Calculated properties

[r2SCAN] layered perovskite calcium pyroniobate (P21): total magnetic moment per atom = 0.00 Bohr magnetons per atom
[r2SCAN+rVV10] tetragonal Li3Zr2TiRh3Sn2Ge (I-4m2): mass density = 7.74 g/cc, ΔE vs. competing phases = 3 meV/atom, cohesive energy = 4.98 eV per atom
[r2SCAN] TiW7 (P4/mmm), (102) surface: surface formation energy = 3.67 J m⁻²
[r2SCAN+rVV10] (011)-oriented triclinic HgIn6Te4 surface (P-1): surface formation energy = 0.41 J m⁻²
[r2SCAN] cubic Ni2AlSi (Fm-3m): total magnetic moment per atom = 0.00 Bohr magnetons per atom
[r2SCAN] rhombohedral Bi6UO12 (R-3): ΔH_f = -1.74 eV per atom
[r2SCAN] orthorhombic manganese tetraboride (Immm): maximum local moment m_max = 0.75 Bohr magnetons, J_s = 0.00 T, absolute value of the spin polarization at E_F = 0.00 %, min(E_non-FM) − E_FM = -19 meV per magnetic atom
[r2SCAN] LiZn2InS4 (I-42m): mass density = 3.77 g/cc, ΔE vs. competing phases = 9 meV/atom, cohesive energy = 3.39 eV per atom
[r2SCAN] monoclinic LiCaCuGeS4 (Pc): total (electronic + ionic) dielectric constant = 9.0
[strained cells' stresses (r2SCAN+rVV10)] tetragonal CaPb4Se5 (I4/m), temperature: 600, bands: hse06, carriers: electrons, doping: 19: AMSET input longitudinal modulus = 94 GPa
[HSE06] hexagonal Zn3BeS4 (P63mc): calculated direct gap E_g^dir = 4.03 eV
[r2SCAN] hexagonal Mg2HfB6 (P6/mmm): average volume per atom = 9.8 Å³/atom
[HSE06] orthorhombic ScSbSe3 (Pnma): total magnetic moment per atom = 0.00 Bohr magnetons per atom
[AMSET (on r2SCAN's bands)] tetragonal BiZnAlSe4 (P4/nnc), wavelength: 355, thickness: 2000, diameter: 80, bias: 5, gap: HSE06, bands: semilocal: photodiode electron mobility μ_n = 50.4 cm2/V·s, μ_h (photodiode) = 8.1 cm2/V·s
[Boltzmann equation in r2SCAN+rVV10, with Hg's mass set to 24.3] MgHgSn2P4 (I-4), temperature: 300, mass of: Hg, mass: 24.3: share of κ_lat due to interband phonon tunnelling at 300 K (r2SCAN, Boltzmann equation, mass substitution on one element) = 1.06 %, 4-phonon to total scattering rate ratio τ_4ph⁻¹/τ_tot⁻¹ for heat-carrying modes with one element's mass rescaled (phonon BTE, r2SCAN, 300 K) = 16.4 %, phonon mean free path at 50% cumulative lattice thermal conductivity at 300 K (BTE, r2SCAN, one element's mass changed) = 194.0 nm, κ_L along a at 300 K (BTE, r2SCAN, one element's mass modified) = 11.10 W/(m K), b-axis lattice thermal conductivity at 300 K (BTE, r2SCAN) with the atomic mass of one element changed = 11.10 W/(m K), c-axis lattice thermal conductivity at 300 K from the Boltzmann transport equation in r2SCAN with the atomic mass of one element altered = 11.33 W/(m K)
[HSE06] trigonal KNaCu6S4 (P-3m1): calculated direct gap E_g^dir = 1.99 eV
[G0W0 with the Bethe-Salpeter equation (from r2SCAN)] orthorhombic CaTi2SnO6 (Pmc21): lowest zero-momentum exciton energy E_X (G0W0/BSE) = 2.95 eV, calculated excitonic binding energy entering the optical bandgap = 0.32 eV
[r2SCAN] (110)-oriented tetragonal LuHfAu4 surface (P4/mmm): surface formation energy = 1.23 J m⁻²
[r2SCAN] tetragonal Sr2HfGeO6 (I4/m): average volume per atom = 12.3 Å³/atom
[Boltzmann equation in PET-OMat, on a structure that the potential relaxed and DFT didn't] spinel magnesium chromite, temperature: 300 (remark: without scattering by spins): phononic thermal conductivity κ_ph parallel to the crystallographic b axis at 300 K from the BTE with a machine learning potential (MLP) = 51.43 W/(m K), κ_L,c(300 K) from MLIP + phonon BTE = 51.43 W/(m K)
[r2SCAN+rVV10] Lu2ZnS4 (P-3m1): mass density = 5.81 g/cc, ΔE vs. competing phases = 26 meV/atom, cohesive energy = 5.23 eV per atom
[r2SCAN] rhombohedral Zn(OH)2·H2O (R3): high-frequency dielectric constant = 2.32, frequency of the lowest-lying optic mode at the zone centre = 70 cm⁻¹, highest Γ-point phonon frequency including LO–TO splitting = 3722 cm⁻¹, average frequency of the IR-active modes = 134 cm⁻¹
[PBEsol] Os4AlSi3 (P4/mmm), (110) surface: surface formation energy = 2.31 J m⁻²
[HSE06] trigonal MgBe2Al2N4 (P-3m1): calculated energy band gap = 4.05 eV
[anisotropic Eliashberg theory in r2SCAN] CrRu5B12 (P-6m2), spin-orbit: if heavy: anisotropic Eliashberg Tc with the r2SCAN functional (incl. SOC correction, if any) = 0.0 K
[r2SCAN+rVV10] tetragonal samarium oxide bromide (P4/nmm): mean refractive index change per unit pressure = 52.61 10⁻³ per GPa, maximum stress-optic constant C = 46.6 per TPa, maximum acousto-optic figure of merit M_2 for longitudinal waves = 227.80 10⁻¹⁵ s³/kg, highest value of the Brillouin figure n⁷p²/(ρv) = 419 10⁻⁹ m² s/kg
[HSE06] tetragonal Cs3NaMgSe2I2 (I-4m2): calculated energy band gap = 3.67 eV
[strained cells' stresses (r2SCAN+rVV10)] rhombohedral Bi3SbS6 (R-3m), temperature: 900, bands: hse06, carriers: holes, doping: 19: AMSET input longitudinal modulus = 64 GPa
[r2SCAN+U] monoclinic Na2CrF4 (P21/c): mass density = 3.26 g/cc, ΔE vs. competing phases = 68 meV/atom
[r2SCAN] tetragonal Cd5OS4 (I-4m2): mass density = 5.07 g/cc, ΔE vs. competing phases = 48 meV/atom, cohesive energy = 2.85 eV per atom
[r2SCAN] RuOs3 (P63/mmc): ΔH_f = -0.01 eV per atom
[r2SCAN, on the structure from HSEsol] cubic Zr6Ta2Ir5Ag3Sn6Ge2 (I-43m): r2SCAN electronic dielectric constant ε_∞ = 17.84